Computed values

Compound; Space group; Case; Method; Remark; Result
wurtzite CdTe; P6₃mc; -; strained cells' stresses (r2SCAN+rVV10); -; longitudinal elastic modulus (AMSET input) 60 GPa
Sc₅Rh; C2/m; -; r2SCAN; the magnetic order is undecided; total magnetic moment per atom 0.0 μB/atom
Dy₄GaS₂; Cmcm; -; r2SCAN with the coupling to phonons; -; r2SCAN electronic specific heat coefficient γ, including any spin-orbit correction 13.81 mJ/(mol K²)
(011)-oriented Be(OH)₂ surface; P2₁2₁2₁; -; r2SCAN; -; surface energy σ 0.6 J m-2
(101̄1)-oriented ZrTi₂ surface; P6/mmm; -; r2SCAN; -; work function φ 3.8 eV
(111)-oriented CaFe2O4-type CaCo₂O₄ surface; -; nonmagnetic calculation; r2SCAN+U; -; surface energy σ 2.2 J m-2
BaCuGa; P6₃/mmc; -; rev-vdW-DF2; -; "theoretical density 5.68 g/cm³; ΔE vs. competing phases 87 meV/atom; DOS at the Fermi level 0.93 per eV per atom"
Nd3AlO6; Cmc21; -; r2SCAN; -; static dielectric constant 14
InAlSb2; P-4m2; -; HSE06; -; calculated band gap 1.2 eV
Pb₂Sn₂As₃; R3̄m; -; G₀W₀@r2SCAN; -; "G0W0 electron lifetime at 2 eV 13.1 fs; electron inelastic mean free path λ at 2 eV in the G0W0 approximation 14.3 nm; electron inelastic mean free path λ at 5 eV in the G0W0 approximation 2.1 nm; G0W0 quasiparticle lifetime of holes 2 eV below the Fermi level 6.7 fs; inelastic mean free path (IMFP) of 2 eV holes from G₀W₀ 4.98 nm"
BaMnS₂; Pnma; gap: own, wavelength: 193, period: 100, width: 30, height: 150; Meep, on r2SCAN; -; "ER of the wire-grid polarizer (WGP) at 193 nm 36.9 dB; pass-axis transmittance of the wire grid at 193 nm 27 %"
ordered Ga₀.₅Al₀.₅Sb; I4̄2d; -; r2SCAN; -; total magnetic moment per atom 0.0 μB/atom
BaAg₆Ge₂; P4/mmm; -; r2SCAN+rVV10; -; total magnetic moment per atom 0.0 μB/atom
Zr6ZnPb2; P-62m; -; r2SCAN; -; calculated band gap 0.0 eV
Sr₃ZnTa₂O₉; P3̄m1; -; r2SCAN with the gap of HSE06, with independent particles; -; maximum principal index of refraction at λ = 450 nm 2.07
SrCdF4; I41/a; -; Boltzmann equation in r2SCAN; -; r2SCAN average phonon linewidth-to-frequency ratio at 300 K 9.8 %